Na₂AsTe₂ [P2₁2₁2₁] by r2SCAN+rVV10 -> E(VB) − E(VB−1) 0.00 eV
Al₈Pd₂La [C2/m] by r2SCAN -> absorptive part of the interband relative permittivity at 3 eV 18, absorptive part of the interband relative permittivity at 5 eV 7.0